Calculated properties

Task: estimate the v2-sregTM result for hexagonal Zr₅Zn (P6̄2m).
Answer: mean density of states in a window of roughly ±0.2 eV centred on EF 0.949 states/eV per atom

Task: estimate the DFT (PBEsol) result for tetragonal SnGe₃Si₆ (I4̄m2) (-2% strain applied along the [110] axis) (remark: without LO-TO splitting).
Answer: highest Γ-point phonon frequency 471 cm^-1

Task: estimate the r2SCAN meta-GGA result for Ga2At3 (I41/amd).
Answer: softest optical mode frequency at q = 0 (negative if unstable) -49.92 cm^-1

Q: What does optPBE-vdW give for tetragonal Tl₂SBr₂Cl₄ (I4/mmm)?
A: The cell volume per atom is 28.4 Å3/atom.